First-principles data

* Ta2V2WRu (space group P4mm): r²SCAN+SOC average DOS within approximately ±0.4 eV of the Fermi level 0.642 states/eV per atom, energy of mixing ΔE_mix (reference states: Ta4WRu and V4WRu, both in space group P4/mmm) 26.30 meV per atom
* FeS (space group P6_3/mmc): AM05+SOC average DOS within approximately ±0.4 eV of the Fermi level 1.169 states/eV per atom
* ordered TaGa0.5Al0.5 (space group C2): HISS average DOS within approximately ±0.4 eV of the Fermi level 0.320 states/eV per atom
* HfNb2O4 (space group I4_1/amd), on the lattice of HfV2O4: hybrid DFT (HSE06) average DOS within approximately ±0.4 eV of the Fermi level 0.225 states/eV per atom